First-principles data

According to r2SCAN+rVV10 shifted to the HSE06 gap, Fr2LiLaI6 (Fm-3m) has a long-wavelength limit of the optical refractive index n<sub>∞</sub> of 1.95, a high-frequency dielectric constant ε<sub>∞</sub> of 3.81, an index of refraction at 589 nm of 2.02, an Abbe number of 19, an absorption threshold for vertical transitions at α = 1 μm⁻¹ of 4.15 eV and a computed excess of the optical onset over the energy gap of 0.08 eV.